With PET-OMat-S (machine-learned potential), we obtain for LaPt3B in P6/mmm, no. 191 a lowest Γ-point phonon frequency excluding acoustic modes (imaginary reported as negative) of 57.03 cm-1.

Calculations on Fe2PtPdNi4 in Pmmm with EAM (force field) yield a lowest Γ-point phonon frequency excluding acoustic modes (imaginary reported as negative) of 100.5 cm-1.